Computed values

crystal; symmetry; case; functional; remark; result
silicon; -; defect pair of C in an interstitial position and a substitutional Ge impurity, net magnetization 0 μB (q = 0), 1 μB (q = -1); HSE; such values missed their lab check; full width at half maximum of the emission band at 0 K for hole capture at charge -1 0.15 eV
aluminum nitride; -; defect pair of H in an interstitial position and a Sc-for-Al substitution, net magnetization 1 μB (q = 0), 0 μB (q = -1); HISS; "one charge is never the lowest (negative U); such values missed their lab check"; "emission linewidth at 0 K for electron capture by the 0 charge state 0.80 eV; full width at half maximum of the emission band at 0 K for hole capture at charge -1 0.62 eV"
beta-Si3N4; P63/m; Ti on Si's site next to interstitial H, net spin 0 μB at charge +1 and 1 μB at charge 0, in a metastable form at charge 0; r²SCAN; such values missed their lab check; "emission linewidth at 0 K for electron capture by the +1 charge state 0.56 eV; full width at half maximum of the emission band at 0 K for hole capture at charge 0 0.57 eV"
4H-silicon carbide; -; defect pair of a vacant C site and a N-for-C substitution, first defect on the hexagonal (h) and second on the cubic (k) C site, net magnetic moment 1 μB when the charge is 0 and 0 μB when it is -1; HISS; such values missed their lab check; "emission linewidth at 0 K for electron capture by the 0 charge state 0.43 eV; full width at half maximum of the emission band at 0 K for hole capture at charge -1 0.41 eV"